[r2SCAN+rVV10] 4-atom manganese cluster supported on bare β-Si3N4(0001), lowest flat-lying form (remark: its magnetic state differs between methods; the surface is metastable, as it has a lower form; the flat form isn't level): shortest intracluster Mn–Mn distance = 2.73 Å, min. distance to a surface nitrogen atom = 1.94 Å, Σq_Bader over the cluster atoms = 2.98 e, sum of the Hirshfeld spin moments of the cluster atoms = 9.4 Bohr magnetons, binding energy of the cluster to the surface, relative to the free cluster in the same frozen geometry (positive if bound) = 13.32 eV
[DFT-PBEsol] Mn_4 on θ-TaN(0001) terminated by 1 ML NH at the next N sites, lowest heaped or upright form (remark: an idealized termination): shortest intracluster Mn–Mn distance = 2.28 Å, min. distance to a surface nitrogen atom = 1.94 Å, Σq_Bader over the cluster atoms = 1.54 e, sum of the Hirshfeld spin moments of the cluster atoms = 0.4 Bohr magnetons, binding energy of the cluster to the surface, relative to the free cluster in the same frozen geometry (positive if bound) = 6.95 eV
[r2SCAN+rVV10] a 2-atom Mn cluster on bare InP(110), lowest flat-lying form (remark: an atom lies within the surface): shortest intracluster Mn–Mn distance = 2.85 Å, min. distance to a surface phosphorus atom = 2.37 Å, Σq_Bader over the cluster atoms = 1.73 e, sum of the Hirshfeld spin moments of the cluster atoms = 0.1 Bohr magnetons, binding energy of the cluster to the surface, relative to the free cluster in the same frozen geometry (positive if bound) = 4.72 eV